Calculated properties

Within r2SCAN+rVV10, Cu(111) on Li2O(110) (antifluorite structure) (remark: this method failed a lab check: a work of adhesion's change between two substrates) is found to have a work of separation of 1.11 J/m², a work of adhesion (at most twice the metal's surface energy) of 1.11 J/m² and a contact angle of 114 degrees.